First-principles data

Within PBE, YSi (Pm3̄m) is found to have a ΔEf of -0.42 eV atom⁻¹. Experiment gives YSi (Cmcm) a formation enthalpy of -0.698 eV/atom (298 K). Within SevenNet-0 (machine-learned potential), SnHfSi₂O₈ (C2) is found to have an incompressibility of 30 GPa. Ti₈Al₄CN₃ (P3̄m1) (biaxial ε∥ = -0.75%, (101̄0) plane) was studied in PBE, where its V/N equals 13.3 Å3/atom. Within GLLB-SC, AlZr2NbO8 (I-4) (-3% uniaxial strain along [001]) is found to have a calculated band-gap energy of 5.20 eV.